crystal, symmetry, case, theory, remark, result
ferroelectric LiO₃Ta, -, "B_Ta, Δμi = 0 for all elements, relative to the elemental phases", HSE06, a hybrid suits this metal reservoir poorly; not checked against measurements, formation energy with Fermi level in mid gap 5.51 eV; most stable charge with Fermi level in mid gap -2 e; formation energy with Fermi level at valence band top (charge -2) 10.99 eV
an isolated pair of neutral Cr and Y atoms, -, "lowest electronic state found, relative to the separate atoms", scalar-relativistic PBE0, not checked against measurements, interaction energy (1.2 Å apart) 41.92 eV; interaction energy (1.3 Å apart) 25.75 eV; interaction energy (1.4 Å apart) 15.65 eV; interaction energy (1.5 Å apart) 9.266 eV; interaction energy (1.6 Å apart) 5.238 eV; interaction energy (1.8 Å apart) 1.561 eV
amorphous In-Ga-Zn oxide (In:Ga:Zn = 1:1:2), -, "O atom (bonded to 1 In, 1 Ga and 1 Zn; 3.10 Å from the defect) at an O vacancy (charge +2; the missing O was bonded to 2 In and 2 Zn; nearest metals In at 2.0 Å, Zn at 2.4 Å, In at 2.5 Å, Zn at 3.2 Å and Zn at 3.3 Å)", HSE06 on r²SCAN geometries, such values missed their lab check; a learned potential made the glass; includes a lasting rearrangement of the glass, quadrupole coupling C_Q of ¹⁷O 4.90 MHz
clean TiN(100) surface, -, "ordered monolayer of the carboxylic acid C9H18O2 (R-COOH → RCOO* + ½ H2, R = octyl), grafting density 3.2 molecules/nm², 2 per simulation cell", r²SCAN+rVV10 on rev-vdW-DF2 geometries, not checked against measurements, "reaction energy per molecule (from the uncoated surface and the gas, negative if favourable) -3.01 eV; work function of the uncoated surface 2.79 eV"
gaseous Rh(hfac)(CO), -, hfac: hexafluoroacetylacetonate, ωB97X-D3(BJ), -, dipole moment 1.50 D
wurtzite BeO, #186, Znᵢ, HSE06, -, "distance from the Zn atom to its nearest neighbour, O (charge -2) 1.90 Å; distance from the Zn atom to its nearest neighbour, O (charge -3) 1.93 Å; distance from the Zn atom to its nearest neighbour, O (charge -4) 1.94 Å"
"SiClCH₃* on the Si-terminated RhSi(011) surface (MnP structure type, axes b < a < c)", -, -, RPBE//rev-vdW-DF2, "the same calculation in rev-vdW-DF2 missed its lab check; some starts fell apart, so it may be short-lived", "formation energy (against CH4(g), SiH4(g), HCl(g) and H2(g)) -0.92 eV"
amorphous 2:1:1 indium-gallium-zinc oxide, -, "O atom (bonded to 3 In and 1 Zn; 3.56 Å from the defect) at an O vacancy holding one H (charge +1; as H on metal; the missing O was bonded to 2 In and 2 Zn; nearest metals Zn at 2.0 Å, In at 2.2 Å, In at 2.2 Å, Zn at 2.5 Å and Zn at 3.5 Å)", HSE06 on r²SCAN geometries, such values missed their lab check; a learned potential made the glass, quadrupole coupling C_Q of ¹⁷O -3.14 MHz
ZnO (P63mc) with B on 6.25% of the Zn sites (2.6×10²¹ cm⁻³), -, "periodic array of neutral dopants, at the undoped r2SCAN lattice, no spin-orbit coupling", TASK on r²SCAN geometries, the same calculation in HSE06 missed its lab check; the Fermi level is uncertain, Fermi level above the valence band edge 3.237 eV; rise of the absorption edge 1.406 eV
cation-codoped polar orthorhombic HfO₂ containing Y (12.5% of cation sites) and Ta (12.5% of cation sites), -, "zero stress, single Hf₂₄Y₄Ta₄O₆₄ SQS, homogeneous polarization switching via the tetragonal phase", r2SCAN, the same calculation in r2SCAN+rVV10 missed its lab check; real films switch at far lower fields, intrinsic coercive field from the path's steepest slope (forward) 11.2 MV/cm; intrinsic coercive field from the path's steepest slope (backward) 13.0 MV/cm
amorphous Ga2O3, -, "Ga atom (bonded to 4 O and 1 H; to 5 O without the defect; 1.78 Å from the defect) at an O vacancy holding one H (charge -1; as H on metal; the missing O was bonded to 3 Ga; nearest metals Ga at 1.8 Å, Ga at 1.9 Å, Ga at 2.4 Å, Ga at 3.3 Å and Ga at 3.6 Å)", r2SCAN, "such values missed their lab check; a learned potential made the glass; metals trap two of the electrons, and in HSE06 such forms are almost never as stable as charge +1", quadrupole coupling C_Q of ⁷¹Ga 10.5 MHz; field-gradient asymmetry η 0.55
"Ge(100)-(2×1), with one OH and one H on each dimer, and every OH on the same side of the row", -, surface Ge atom (bonded to H and 3 Ge; 1.6 Å below the surface's top heavy atom; one of 4 alike), HSE06 ΔSCF on r²SCAN+rVV10 geometries, a 3p hole stands in for the 3d one, "core-level Ge 3d5/2 binding energy (from the vacuum level, calibrated to one measured line) 34.04 eV; core-level Ge 3d5/2 binding-energy shift (relative to the substrate's own line) 0.09 eV"
amorphous HfO2 with 6.7 OH per nm², -, "recoil ejection of OH from the surface, kick along the outward normal to the group OH as a whole, which has 1 O-Hf bond to the surface and whose O lies 0.54 Å below the highest atom, 1.19 nm² cell at 0 K", r2SCAN, a learned potential made the glass; on a coarse k-mesh that may miss the band edges, calculated band gap of the slab (before the kick) 4.29 eV
Cl-terminated Si(111) with one Cl per top-layer Si atom, -, "etch step (*Si)3SiCl + Cl(g) → (*Si)2SiCl2 + *Si• (Cl• breaking the Si-Si back bond), 1.15 nm² supercell", r²SCAN+rVV10, this method missed its lab check on barriers; its electronic state is in doubt; semilocal DFT tends to lower or remove radicals' barriers; the etchant has already bound at the start; the saddle may be that of another motion; without the halogen atom's spin-orbit coupling, transition-state energy (relative to the separated reactants) -0.27 eV
gaseous Ti(OMe)3, -, name: trimethoxotitanium, CCSD(T)//ωB97X-D3(BJ), not checked against measurements, adiabatic ionization energy 6.56 eV
Zn adatom on Ir(111), -, -, optB88-vdW//rev-vdW-DF2, the same calculation in rev-vdW-DF2 missed its lab check on binding energies, harmonic free energy of adsorption at 10 Pa (200 °C) -0.70 eV; harmonic free energy of adsorption at 10 Pa (300 °C) -0.50 eV; harmonic free energy of adsorption at 10 Pa (400 °C) -0.30 eV
the gas-phase protolysis Pt(CH3)2(CO)2 + HCl → Pt(CH3)Cl(CO)2 + CH4, -, -, ωB97M-V//ωB97X-D3(BJ), this method missed its lab check on transition metals' reaction enthalpies, reaction enthalpy at 298 K -100.7 kJ/mol; Gibbs energy of reaction at 100 °C and 1 bar -98.1 kJ/mol; Gibbs energy of reaction at 200 °C and 1 bar -97.2 kJ/mol; Gibbs energy of reaction at 300 °C and 1 bar -96.2 kJ/mol; Gibbs energy of reaction at 400 °C and 1 bar -95.0 kJ/mol
CF₄* → CF₃* + F* on Ru(0001), -, -, rev-vdW-DF2, this method missed its lab check, activation barrier from the adsorbed reactant 1.60 eV; energy of the transition state relative to the gas-phase reactant 1.45 eV
CCHCHCHCC adsorbed on Al-terminated RuAl(100), -, -, rev-vdW-DF2, -, net Bader charge on the adsorbate -3.90 e; work function change on adsorption (one adsorbate per 1.07 nm²) 0.33 eV; highest harmonic wavenumber of the adsorbate 3045 cm-1
Si₂Cl₆* dissociation to SiCl₂SiCl₃* + Cl* on Si-terminated PtSi(011) (cell axes ordered b < a < c), -, -, r²SCAN+rVV10//rev-vdW-DF2, the same calculation in rev-vdW-DF2 missed its lab check, activation barrier from the adsorbed reactant 0.38 eV; energy of the transition state relative to the gas-phase reactant -0.19 eV
sapphire (Al₂O₃), -, "(F_O + C_Al) complex, lowest-energy structure taken separately for each charge", HSE06, not checked against measurements, transition level above valence band (+2/+1) 4.37 eV; pressure coefficient of the transition level's height above the valence band (+2/+1) -19 meV/GPa; pressure coefficient of the transition level's depth below the conduction band (+2/+1) 71 meV/GPa
gas-phase ion-pair formation e⁻ + ZrCpH3 → ZrCpH2⁺ + H⁻ + e⁻, -, -, PBE0-D3(BJ)//ωB97X-D3(BJ), not checked against measurements, thermochemical threshold energy at 0 K 8.62 eV
initially bare bixbyite In₂O₃(111) surface at hydrogen coverage of 13.5 atoms nm⁻², -, 1.78 nm² supercell, r²SCAN+rVV10, "a rebuilt layer, which a real surface needn't reach; electrons probably enter the slab's conduction band, so it's sensitive to the cell and method; from a provisional projection", mean ICOHP of the intact back bonds to O before the modification (surface In bonded to 1 H of the added atoms) -3.75 eV; mean ICOHP of the intact back bonds to O after the modification (surface In bonded to 1 H of the added atoms) -3.29 eV
zinc-blende BN, -, "Bᵢ, charge +2, spin 1/2, about C3v symmetry, nucleus: B with 4 N at 1.53 to 1.60 Å, 2.33 Å from the atom with the most spin, mean of 3 alike", r²SCAN on HSE06 geometries, this charge is never the stable one, quadrupole coupling eQVzz/h of ¹¹B 1.00 MHz; net spin on the atom (in its Voronoi cell) 0.023 electrons
IrO₂, #136, "rutile-type structure, in tension along [100], other stresses relaxed", PBEsol, -, true tensile stress (at 15% tensile strain) 23.4 GPa; true tensile stress (at 17.5% tensile strain) 29.1 GPa; true tensile stress (at 20% tensile strain) 35.0 GPa; true tensile stress (at 22.5% tensile strain) 40.5 GPa; true tensile stress (at 25% tensile strain) 45.7 GPa; true tensile stress (at 27.5% tensile strain) 49.4 GPa
(0001) face of beta-Si₃N₄ carrying 6.0 NH₂ sites and 6.0 NH sites per nm², -, "band of the symmetric N-H stretch of hydrogen-bonded NH2 bonded to Hf and Si (one mode per cell) at the reacting site before the step N-HfCl3* + NH3 → N-HfCl2(NH2)* + HCl (earlier: HfCl4 binds at N-H and loses Cl as HCl), 1.5 nm² surface cell", rev-vdW-DF2, -, mean length of the stretching bonds 1.031 Å
the gas-phase dissociative electron attachment e⁻ + MgEt(NH2) → MgEt⁻ + NH2, -, -, B2GP-PLYP-D3(BJ)//ωB97X-D3(BJ), not checked against measurements, thermochemical threshold energy at 0 K 2.75 eV
wurtzite OZn, -, "Cu_Zn, lowest-energy structure taken separately for each charge", HSE06, not checked against measurements, change in formation energy at a hydrostatic volume change of -1.5% (charge 0) -3 meV; change in formation energy at a hydrostatic volume change of +1.5% (charge 0) 2 meV; change in formation energy at -2% biaxial strain in the (001) plane (charge 0) 33 meV; change in formation energy at +2% biaxial strain in the (001) plane (charge 0) -40 meV; change in formation energy at -1% strain under uniaxial stress along [100] in the most favourable orientation (charge 0) 3 meV; change in formation energy at +1% strain under uniaxial stress along [100] in the most favourable orientation (charge 0) -8 meV
T-phase (P4mm) KNbO₃ (001) layer between two grounded Au (001) contacts, -, "17 cation planes thick, ending in NbO2, fcc Au strained to fit the film, abrupt single-domain model, at the interface that the polarization points toward", r²SCAN+rVV10, not checked against measurements, areal density of contacts from the film's Nb to the electrode's Au 6.3 per nm²; shortest length of contacts from the film's Nb to the electrode's Au 2.90 Å; mean length of contacts from the film's Nb to the electrode's Au 2.90 Å
*Mo(NH₃)(CO)₃ → *Mo(CO)₃ + *NH₃ on β-Mo₂N(001) (Mo/N-terminated), -, -, harmonic transition-state theory on rev-vdW-DF2, this method missed its lab check on barriers, log10 of the forward rate constant in s⁻¹ (200 °C) 4.8; log10 of the forward rate constant in s⁻¹ (300 °C) 6.5; log10 of the forward rate constant in s⁻¹ (400 °C) 7.6
gaseous Ta(NtBu)(NEt2), -, name: (tert-butylimido)(diethylamido)tantalum, r²SCAN-D4//ωB97X-D3(BJ), not checked against measurements, vertical ionization energy 5.78 eV; adiabatic ionization energy (the cation is rearranged) 5.52 eV; vertical electron affinity 0.44 eV; adiabatic electron affinity 0.64 eV; anion vertical detachment energy 0.94 eV
fluorine transfer from adsorbed Al(CH₃CH(CH₂)CH₃)F to the Al/Ir-terminated IrAl(110) surface leaving adsorbed Al(CH₃CH(CH₂)CH₃), -, -, harmonic transition-state theory on r²SCAN+rVV10//rev-vdW-DF2, the same calculation in rev-vdW-DF2 missed its lab check on barriers, "log10 of the forward rate constant in s⁻¹ (200 °C) 2.3; log10 of the forward rate constant in s⁻¹ (300 °C) 4.2; log10 of the forward rate constant in s⁻¹ (400 °C) 5.5; log10 of the backward rate constant in s⁻¹ (300 °C, per site at unit coverages) 11.6"